{"formula": "(001) β-FeB surface", "case": "7.9 Å slab", "xc": "PBE", "remark": "doubtful: it includes the strain energy of another functional's geometry", "surface energy σ [J/m^2]": 2.6}
{"formula": "(110) L10 MnGa surface", "sg": "P4/mmm", "case": "3.8 Å slab", "xc": "PBEsol", "surface energy σ [J/m^2]": 1.7}
{"formula": "(11-20) alpha-GeTe surface", "case": "12.5 Å slab", "xc": "PBE", "remark": "doubtful: it includes the strain energy of another functional's geometry", "surface energy σ [J/m^2]": 0.2}
{"formula": "(100) monoclinic GaAl5 surface", "sg": "C2/m", "case": "12.1 Å slab", "xc": "r2SCAN", "remark": "doubtful: it includes the strain energy of another functional's geometry", "surface energy σ [J/m^2]": 1.0}
{"formula": "(010) orthorhombic TiMo surface", "sg": "Cmme", "case": "4.5 Å slab", "xc": "LDA", "surface energy σ [J/m^2]": 2.6}
{"formula": "(11-20) trigonal ordered Mg0.25Zn0.75O surface", "sg": "P3m1", "case": "4.9 Å slab", "xc": "PBEsol+D3(BJ)", "remark": "doubtful: it includes the strain energy of another functional's geometry", "surface energy σ [J/m^2]": 1.6}
{"formula": "HfWO4", "sg": "Pmn21", "case": "(100) surface, 7.6 Å film", "xc": "LDA", "remark": "doubtful: it includes the strain energy of another functional's geometry", "surface energy σ [J/m^2]": 1.8}
{"formula": "(11-20) WC-type NbN surface", "case": "5.8 Å slab", "xc": "PBEsol", "remark": "doubtful: it includes the strain energy of another functional's geometry", "surface energy σ [J/m^2]": 3.3}
{"formula": "TiSiO4", "sg": "Cmmm", "case": "(100) surface, 9.4 Å film", "xc": "PBEsol+U", "remark": "doubtful: it includes the strain energy of another functional's geometry", "surface energy σ [J/m^2]": 1.1}
{"formula": "(11-20) rhombohedral ordered In0.5Al0.5P0.5Sb0.5 surface", "sg": "R3m", "case": "6.3 Å slab", "xc": "RPBE", "remark": "doubtful: it includes the strain energy of another functional's geometry", "surface energy σ [J/m^2]": 0.3}
{"formula": "(110) zinc-blende InSb surface", "sg": "F-43m", "case": "6.9 Å slab", "xc": "r2SCAN", "surface energy σ [J/m^2]": 0.5}
{"formula": "(100) tetragonal HfO2 surface", "case": "9.0 Å slab", "xc": "PBEsol", "remark": "doubtful: it includes the strain energy of another functional's geometry", "surface energy σ [J/m^2]": 1.7}
{"formula": "PtGe2", "sg": "Pnnm", "case": "(110) surface, 12.7 Å film", "xc": "RPBE", "remark": "doubtful: it includes the strain energy of another functional's geometry", "surface energy σ [J/m^2]": 0.7}
{"formula": "(010) orthorhombic ordered W0.5Mo0.5 surface", "sg": "Cmmm", "case": "4.4 Å slab", "xc": "SevenNet-0 (machine-learned potential)", "surface energy σ [J/m^2]": 2.7}
{"formula": "(100) tetragonal ordered In0.75Ga0.25Te surface", "sg": "I-42m", "case": "4.1 Å slab", "xc": "PET-MAD-S 1.6 (machine-learned potential)", "surface energy σ [J/m^2]": 0.2}
{"formula": "Nb2CN", "sg": "Imm2", "case": "(100) surface, 7.4 Å film", "xc": "r2SCAN", "surface energy σ [J/m^2]": 2.9}
{"formula": "(110) orthorhombic Al2Cu surface", "sg": "Immm", "case": "11.3 Å slab", "xc": "LDA", "remark": "doubtful: it includes the strain energy of another functional's geometry", "surface energy σ [J/m^2]": 0.9}
{"formula": "Sc3Ga2N5", "sg": "C2/m", "case": "(100) surface, 13.5 Å film", "xc": "PET-OMAD-S+D3(BJ) (machine-learned potential)", "surface energy σ [J/m^2]": 3.3}
{"formula": "(010) monoclinic TaNbCN surface", "sg": "Cm", "case": "6.0 Å slab", "xc": "MACE-MPA-0 (machine-learned potential)", "surface energy σ [J/m^2]": 2.2}
{"formula": "(11-20) rhombohedral Cs2FI surface", "sg": "R-3m", "case": "7.2 Å slab", "xc": "SevenNet-0 (machine-learned potential)", "surface energy σ [J/m^2]": 0.1}
{"formula": "(11-20) anti-CdI2-type Ti2O surface", "case": "4.5 Å slab", "xc": "PBE", "surface energy σ [J/m^2]": 2.1}
{"formula": "RbLiS", "sg": "P4/nmm", "case": "(100) surface, 8.7 Å film", "xc": "PBE", "remark": "doubtful: it includes the strain energy of another functional's geometry", "surface energy σ [J/m^2]": 0.4}
{"formula": "(110) tetragonal Ru2Co3Si5 surface", "sg": "P4/mmm", "case": "8.1 Å slab", "xc": "PBEsol", "surface energy σ [J/m^2]": 1.3}
{"formula": "(010) orthorhombic ordered RhSi0.5Ge0.5 surface", "sg": "Pmc21", "case": "19.3 Å slab", "xc": "PET-OMAD-S (machine-learned potential)", "surface energy σ [J/m^2]": 2.4}